Computed values

Compound & Space group & Theory & Reflectance (450 nm) [%] & Reflectance (550 nm) [%] & Reflectance (633 nm) [%] & Reflectance (650 nm) [%] \\
\hline
BIrRu$_2$Zr & P4/mmm, #123 & r2SCAN & 56 & 46 & 46 & 46 \\
CaCu2Au10 & Fmmm & r2SCAN & 50 & 59 & 70 & 73 \\
CaNi3AgB & P6/mmm & r2SCAN & 54 & 56 & 54 & 54 \\
Ca$_2$NiP$_2$ & C2/m, #12 & r2SCAN & 34 & 36 & 35 & 35 \\
Ni$_5$PtTi$_2$ & Pbam, #55 & r2SCAN & 68 & 65 & 67 & 68 \\
PPd$_2$Te$_2$ & P6$_3$/mmc, #194 & r²SCAN+rVV10 & 62 & 70 & 66 & 66 \\
Al$_3$CoY$_2$ & R$\bar{3}$m, #166 & r2SCAN & 49 & 52 & 56 & 57 \\
Ag$_4$Al$_6$Ba & P$\bar{6}$m2, #187 & r2SCAN & 62 & 62 & 68 & 69 \\